DFT results

Calculations on Cs2K4I5Br (Amm2) with DFT-LDA (remark: doubtful: it includes the strain energy of another functional's geometry) yield an E_mix (ref. CsK₂Br₃ and CsK₂I₃, both I4/mmm) of 11.30 meV/atom.